First-principles data

| crystal | space group | case | method | remark | result |
|---|---|---|---|---|---|
| Sc2ZrAl5 | I4/mmm | (100) surface, 4.1 Å film | DFT-HSE06 | - | density of states within about 0.2 eV of the Fermi level 0.460 states/eV per atom |
| Nb3Rh | Fm-3m | (110) slab, slab thickness = 4.5 Å | DFT-r2SCAN | - | density of states within about 0.2 eV of the Fermi level 0.824 states/eV per atom |
| BaO5RhSr2 | Immm | - | r2SCAN+D3(BJ)-ATM | - | density of states within about 0.2 eV of the Fermi level 0.272 states/eV per atom; spin polarisation near the Fermi level -76.26 %; largest spin moment on one atom 0.561 μB |
| Ni2RhTe6 | P-31m | - | r2SCAN+rVV10 | - | density of states within about 0.2 eV of the Fermi level 0.381 states/eV per atom |
| AlMnSi | P4/nmm | - | DFT-r2SCAN | - | density of states within about 0.2 eV of the Fermi level 0.381 states/eV per atom; spin polarisation near the Fermi level -9.05 %; largest spin moment on one atom 1.982 μB |
| Au3Sc | Pmmn | (001) slab, slab thickness = 5.0 Å | DFT-HSE06 | doubtful | density of states within about 0.2 eV of the Fermi level 0.285 states/eV per atom |
| CuSc3Si2Zn3 | P-62m | - | DFT-HSE06 | - | density of states within about 0.2 eV of the Fermi level 0.200 states/eV per atom |
| Pd2W | Immm | (100) slab, slab thickness = 5.5 Å | DFT-HSE06 | - | density of states within about 0.2 eV of the Fermi level 0.345 states/eV per atom |
| 1T-Ta2CS2 | P-3m1 | sheet, 3 layers | HSE12 | - | density of states within about 0.2 eV of the Fermi level 0.191 states/eV per atom |
| BiOSc2 | P4/nmm | (001) slab, slab thickness = 8.3 Å | DFT-HSE06 | - | density of states within about 0.2 eV of the Fermi level 0.511 states/eV per atom |
| CaGe2MnPd | I-4m2 | (100) slab, slab thickness = 8.3 Å | DFT (LDA) | - | density of states within about 0.2 eV of the Fermi level 0.625 states/eV per atom; largest spin moment on one atom 3.356 μB |
| NiSiW | Pnma | (001) slab, slab thickness = 3.5 Å | DFT-HSE06 | - | density of states within about 0.2 eV of the Fermi level 0.589 states/eV per atom |
| TiV5 | - | (110) film, ~14 Å slab cut parallel to the {211} planes of the cubic parent structure | BEEF-vdW | - | density of states within about 0.2 eV of the Fermi level 1.511 states/eV per atom |
| Au5Cu | P-62m | - | DFT-PBEsol | - | density of states within about 0.2 eV of the Fermi level 0.306 states/eV per atom |
| TaAs | P63/mmc | - | DFT-PBEsol | - | density of states within about 0.2 eV of the Fermi level 0.293 states/eV per atom; mean Fermi velocity 4.036 10⁵ m/s |
| BaPdGe3 | I4mm | (100) surface, 6.8 Å film | r2SCAN+SOC | - | density of states within about 0.2 eV of the Fermi level 0.455 states/eV per atom |
| GeSi5W3 | I4mm | (110) slab, slab thickness = 9.1 Å | N12 | - | density of states within about 0.2 eV of the Fermi level 0.498 states/eV per atom |
| AgIn3 | P-6m2 | (11-20) slab, slab thickness = 6.5 Å | DFT-PBEsol | doubtful | density of states within about 0.2 eV of the Fermi level 0.394 states/eV per atom |
| Cu8Pt2Rh | C2/m | (001) slab, slab thickness = 11.1 Å | DFT-HSE06 | - | density of states within about 0.2 eV of the Fermi level 0.227 states/eV per atom |
| MgZnGa | C2/m | - | DFT (LDA) | - | density of states within about 0.2 eV of the Fermi level 0.300 states/eV per atom |
| AuCuNi2 | P4mm | (110) slab, slab thickness = 7.7 Å | WC | - | density of states within about 0.2 eV of the Fermi level 1.241 states/eV per atom; spin polarisation near the Fermi level -68.20 %; largest spin moment on one atom 0.631 μB |
| Fe3Mn2 | C2/m | (100) slab, slab thickness = 5.7 Å | DFT-PBEsol | doubtful | density of states within about 0.2 eV of the Fermi level 1.238 states/eV per atom |
| Al4CaNi2Sc | Amm2 | (010) slab, slab thickness = 10.0 Å | DFT-PBEsol | - | density of states within about 0.2 eV of the Fermi level 0.617 states/eV per atom |
| CuNiSi2Y | I-4m2 | (100) slab, slab thickness = 5.9 Å | DFT (LDA) | - | density of states within about 0.2 eV of the Fermi level 0.681 states/eV per atom |
| NbSn2 | I4/mcm | (101) surface, 8.6 Å film | SCAN+rVV10 | - | density of states within about 0.2 eV of the Fermi level 0.535 states/eV per atom |
| Ta2W | I4/mmm | (001) slab, slab thickness = 9.8 Å | DFT-HSE06 | - | density of states within about 0.2 eV of the Fermi level 0.371 states/eV per atom |
| Hf6NiSe2 | P-62m | (10-10) slab, slab thickness = 12.7 Å | DFT-HSE06 | - | density of states within about 0.2 eV of the Fermi level 0.612 states/eV per atom |
| FeSc4Te | C2/c | (001) slab, slab thickness = 5.1 Å | DFT-PBEsol | - | density of states within about 0.2 eV of the Fermi level 1.243 states/eV per atom |
| CoCu2Ni | R-3m | (11-20) slab, slab thickness = 3.7 Å | DFT-r2SCAN | - | density of states within about 0.2 eV of the Fermi level 0.632 states/eV per atom; spin polarisation near the Fermi level -53.34 %; largest spin moment on one atom 2.028 μB |
| Co4CuSe8 | F-43m | (001) slab, slab thickness = 4.9 Å | DFT-HSE06 | - | density of states within about 0.2 eV of the Fermi level 0.411 states/eV per atom |
| Ca3PdCu | - | (010) film, about 8 Å thick (on the ordered crystal's own axes), with Sr for the outermost Ca | DFT-PBEsol | - | density of states within about 0.2 eV of the Fermi level 0.577 states/eV per atom |
| AlLaZn | Imm2 | (100) slab, slab thickness = 9.2 Å | r2SCAN+D4 | - | density of states within about 0.2 eV of the Fermi level 0.639 states/eV per atom |